[Pb(NH3)3(H2O)2]²⁺ complex in water, roughly square pyramidal, singlet by ωB97M-V/SMD//B3LYP-D4 with no outer waters → IAO charge on Pb 1.21 e, average IAO charge per NH3 ligand 0.21 e, mean IAO charge of the aqua ligands 0.08 e, most positive H atomic charge (IAO) 0.419 e